interface of GaAs with In0.4375Al0.5625As0.875P0.125, strained to GaAs (001)
functional: HSE06 + spin-orbit coupling
CBO (In0.4375Al0.5625As0.875P0.125 − GaAs): 0.240 eV
VBO (GaAs − In0.4375Al0.5625As0.875P0.125): 0.223 eV
theoretical band gap of GaAs: 1.30 eV
theoretical band gap of In0.4375Al0.5625As0.875P0.125: 1.77 eV

interface of Si with Ge0.3125Si0.6875, strained to Ge (110)
functional: HSE06 + spin-orbit coupling
CBO (Ge0.3125Si0.6875 − Si): 0.179 eV
VBO (Si − Ge0.3125Si0.6875): -0.171 eV
theoretical band gap of Si: 0.845 eV
theoretical band gap of Ge0.3125Si0.6875: 0.853 eV